Computed values

1. CHOH* → COH* + H* on the Si-terminated tetragonal MoSi2(112) surface: optB88-vdW//rev-vdW-DF2 (remark: not checked against measurements; the surface itself rearranges) energy of reaction with all species adsorbed separately -0.04 eV
2. 2×1-reconstructed Si(100) with both atoms of each dimer terminated by one Cl apiece, reaction Cl* + GeH4 → H* + GeH3Cl, 1.18 nm² periodic slab model: rev-vdW-DF2//r²SCAN+rVV10 (remark: not checked against measurements) reaction energy with the products still adsorbed, referenced to the separated reactants 0.28 eV, overall reaction energy, separated reactants to separated products 0.24 eV
3. scission of CHC* into C2* and H* on the (100) face of the δ phase of Ni2Si terminated by Ni (axes b < a < c): rev-vdW-DF2 (remark: not checked against measurements) energy of reaction with all species adsorbed separately 0.34 eV
4. the reaction cyclo[CH(O)CH2CHCHCHCH]* + O* → cyclo[CCH2CH(O)CHCHCH]* + OH* on Mo(110): optB88-vdW//rev-vdW-DF2 (remark: not checked against measurements) energy of reaction with all species adsorbed separately 0.76 eV
5. InGaZnO4 (amorphous), reaction Zn-O + H2O → Zn-OH + H-O of one molecule with one Zn-O bond, at one 2.06 Å bond picked as typical, with the attacked Zn bonded to 5 O, and the leaving O to 1 Ga, 1 Zn and 2 In at angles of 95°, 104° and 125° to the bond: PBE0-D3(BJ) on r²SCAN+rVV10 geometries (remark: the same calculation in r2SCAN+rVV10 missed its lab check on reaction energies; a learned potential made the glass; other bonds change too; the search is unsure in glasses with a metal; the molecule falls apart with no barrier; includes a lasting rearrangement of the glass) reaction energy ΔE referenced to the isolated molecule and the bare glass, negative if favorable 1.30 eV
6. bond scission in CH3NH2* yielding CH3NH* + H* on Si-terminated TiSi(210) (axes chosen so that b < c < a): rev-vdW-DF2 (remark: not checked against measurements) energy of reaction with all species adsorbed separately 0.23 eV
7. the reaction Co(CO)3* → Co(CO)2* + CO* on Si-terminated CoSi2(111): optB88-vdW//rev-vdW-DF2 (remark: this method puts whole depositions too far uphill) energy of reaction with all species adsorbed separately -0.84 eV
8. methyl-functionalized amorphous SiO2 (model of SiOCH) with 2.8 Si-CH3/nm² and 1.4 OH/nm², reaction O-[C3H9Si]* + Si2Cl6 → O-Si(SiCl3)Cl2* + [C3H9Si]Cl at a full inhibitor layer of (dimethylamino)trimethylsilane (bound by SiMe3(NMe2) + H* → SiC3H9* + C2H7N; 0.7 per nm²), 1.45 nm² periodic slab model: r²SCAN+rVV10 (remark: not checked against measurements; one patch of a glass that a learned potential made; the slab may have a lower form) reaction energy with the products still adsorbed, referenced to the separated reactants -0.58 eV, overall reaction energy, separated reactants to separated products -0.34 eV
9. β-Si3N4(0001) with 6.0 NH2 and 6.0 NH per nm², reaction N-H* + WCl5 → N-WCl4* + HCl (first ligand exchange), 1.50 nm² cell: HSE06-D3(BJ)//r²SCAN+rVV10 with a ωB97M-V cluster correction (remark: not checked against measurements; other bonds change too) reaction energy ΔE, separated reactants → separated products -2.12 eV
10. reaction C2H4* → 2 CH2* on Al-terminated θ-CuAl2(001): optB88-vdW//rev-vdW-DF2 (remark: not checked against measurements) energy of reaction with all species adsorbed separately -0.69 eV
11. hydroxylated monoclinic ZrO2(-111), with 4.5 bridging OH per nm², reaction O-H* + Hf(NMe2)4 → O-Hf(NMe2)3* + HNMe2 (Hf(NMe2)4 = tetrakis(dimethylamido)hafnium) at a full inhibitor layer of butylphosphonic acid (bound by BuPO3H2 + OH* → PC4H10O3* + H2O; 4.5 per nm²), less one molecule per cell,, 1.33 nm² cell: HSE06-D3(BJ)//r²SCAN+rVV10 (remark: not checked against measurements; the reference layer relaxed to a lower form; the separated products may be too high) overall reaction energy, separated reactants to separated products 0.66 eV
12. clean TiN(100) surface, reaction RuO4 → RuO3* + O* at a full inhibitor layer of N,N-dimethylaniline (bound by PhNMe2 → C8H10N* + ½ H2; 2.2 per nm²), 1.78 nm² periodic slab model: rev-vdW-DF2//r²SCAN+rVV10 (remark: not checked against measurements; its electronic state is in doubt) reaction energy with the products still adsorbed, referenced to the separated reactants -4.65 eV
13. the reaction Mo(NH2)Cl* → MoCl* + NH2* on Mo/N-terminated β-Mo2N(001): r²SCAN+rVV10//rev-vdW-DF2 (remark: this method puts whole depositions too far uphill; the program warned about an electronic state) energy of reaction with all species adsorbed separately 0.74 eV
14. dissociation of adsorbed Ir(CH2CHCH2) into adsorbed Ir and adsorbed CH2CHCH2 on the mixed Al/Ir-terminated IrAl(110) surface: RPBE//rev-vdW-DF2 (remark: this method puts whole depositions too far uphill) energy of reaction with all species adsorbed separately 0.83 eV
15. elementary step *Rh(hfac)(CO)2 → *Rh(CO)2 + *hfac over Rh(111), hfac: hexafluoroacetylacetonate: RPBE//rev-vdW-DF2 (remark: this method puts whole depositions too far uphill) energy of reaction with all species adsorbed separately 0.11 eV
16. the reaction IrF6* → IrF5* + F* on Ir(211): rev-vdW-DF2 (remark: this method puts whole depositions too far uphill) energy of reaction with all species adsorbed separately -1.56 eV